Calculated properties

formula  space group  theory  largest lasting moment of a d shell in the paramagnet [μB]  largest instantaneous moment of a d shell [μB]
AgFeRh₄Al₂  P4/mmm  PBEsol+DMFT  2.975  3.117